GaP (F-43m, No. 216), undissociated screw dislocation with interstitial Ni at its core,, Burgers vector 1/2⟨110⟩, line along ⟨110⟩, core structure: glide set, reconstructed with a double period, one defect per 15.4 Å of line; DFT (r2SCAN) (remark: this method missed its lab check in Si); binding energy to the dislocation (positive if they attract, Fermi level 0.16 eV above the valence band): 1.13 eV; binding energy to the dislocation (positive if they attract, Fermi level 1.38 eV above the valence band): 1.54 eV
Si dangling bond (backed by three C) with N in place of the Si near the interface of nitrided SiO2 on the polar faces of 4H-SiC, nitrided SiO2/4H-SiC interface 1 (Si face, (0001)), 0.7 Å into the 4H-SiC; DFT (r2SCAN) (remark: one site in one model; shallow levels aren't counted); stable charge with the Fermi level at the VBM of 4H-SiC: 1 e; stable charge with the Fermi level at the CBM of 4H-SiC: -1 e
gas-phase oxidative addition of CH4 to Rh(Me-amd)(CO) to give RhH(Me-amd)(CH3)(CO), Me-amd: N,N'-dimethylacetamidinate; ωB97M-V//ωB97X-D3(BJ) (remark: this method missed its lab check on transition metals' reaction enthalpies); reaction enthalpy at 298 K: -17.2 kJ/mol; Gibbs energy of reaction at 100 °C and 1 bar: 32.3 kJ/mol; Gibbs energy of reaction at 200 °C and 1 bar: 45.8 kJ/mol; Gibbs energy of reaction at 300 °C and 1 bar: 59.1 kJ/mol; Gibbs energy of reaction at 400 °C and 1 bar: 72.2 kJ/mol
bare InP(110), C atom (bonded to H and 2 C) of intact adsorbed hexafluoroacetylacetone (enol), coverage 0.68 per nm²; r2SCAN ΔSCF on r2SCAN+rVV10 geometries (remark: its lab check passed, but had no case like this); core-level C 1s binding energy (from the vacuum level of the adsorbate-free surface, calibrated to one measured line): 289.06 eV
bare W(110), surface W atom (bonded to 10 W, and to C of the adsorbate; level with the adsorbate-free surface's top heavy atom) beside intact adsorbed Ru(EtCp)2, coverage 0.88 per nm²; r2SCAN ΔSCF on r2SCAN+rVV10 geometries (remark: its lab check passed, but had no case like this; partly dissociated, with a bond stretched by over 18%); core-level W 4f7/2 binding energy (from the Fermi level, calibrated to one measured line): 31.17 eV; core-level W 4f7/2 binding-energy shift (relative to the substrate's own line): -0.22 eV; initial-state part of the W 4f7/2 shift (relative to the substrate's own line): -0.08 eV; final-state (screening) part of the W 4f7/2 shift (relative to the substrate's own line): -0.14 eV
reaction Si3H8* → SiH3SiHSiH3* + H* on Si-terminated MnP-type RhSi(011) (axes b < a < c) precovered with 4.4 CH2CHCH2 per nm², A = 1.58 nm²; optB88-vdW//rev-vdW-DF2 (remark: the same calculation in rev-vdW-DF2 missed its lab check on clean surfaces' barriers; the saddle has no imaginary mode on a rigid slab; the barrier may be too low, as DFT didn't follow the whole path); activation barrier from the adsorbed reactant: 1.49 eV; energy of the transition state relative to the gas-phase reactant: 0.88 eV
Pt(acac)2 + SiCl4 → Pt(acac)Cl + SiCl3OC(CH3)(CHC(CH3)(O)) (gas phase), acac: acetylacetonate; ωB97X-D3(BJ); Pt-Cl distance (new bond in the first product): 2.22 Å; Pt-Cl Mayer bond order (new bond in the first product): 0.96; Hirshfeld charge on the Pt in the first product: 0.23 e; Si-O distance (new bond in the second product): 1.72 Å; Si-O Mayer bond order (new bond in the second product): 1.65; Hirshfeld charge on the Si in the second product: 0.38 e
gaseous Zn(SiH3)2, name: bis(silyl)zinc; binary-encounter-Bethe (BEB) theory on G0W0 levels//ωB97X-D3(BJ) (remark: not checked against measurements); electron-impact ionization rate coefficient (Maxwellian electrons, kT = 2 eV): 5.3e-16 m³/s; electron-impact ionization rate coefficient (Maxwellian electrons, kT = 3 eV): 3.9e-15 m³/s; electron-impact ionization rate coefficient (Maxwellian electrons, kT = 5 eV): 2.3e-14 m³/s; electron-impact ionization rate coefficient (Maxwellian electrons, kT = 10 eV): 1.1e-13 m³/s
Sn-doped α-Ga2O3 (R-3c) with 3.12% of the Ga sites substituted (1.3×10²¹ cm⁻³), periodic charge-neutral doping, pristine r2SCAN lattice constants, SOC not included; TASK on r2SCAN geometries (remark: not checked against measurements); Fermi level above the conduction band edge (undoped host with as many electrons in jellium): 1.214 eV
Ru(EtCp) adsorbed on Al/Ru-terminated RuAl(110); rev-vdW-DF2 (remark: this method missed its lab check); formation energy (against Ru(s), CH4(g) and H2(g)): 5.79 eV
NbN (P-6m2), Os on N's site, rich limits set by the pure elements or spontaneous vacancies, ignoring other compounds; optB86b-vdW on r2SCAN geometries (remark: not checked against measurements; may not be converged with the cell's size); solution energy (Nb-rich, Os from bulk Os): 8.23 eV; solution energy (N-rich, Os from bulk Os): 10.90 eV
amorphous phase of In-Ga-Zn-O with 4:1:1 cation stoichiometry, O atom (bonded to 3 In and 1 Zn at 2.00 to 2.36 Å), defect-free quenched configuration #6; DFT (r2SCAN) (remark: such values missed their lab check; a learned potential made the glass); quadrupole coupling C_Q of ¹⁷O: 2.87 MHz; field-gradient asymmetry η: 0.66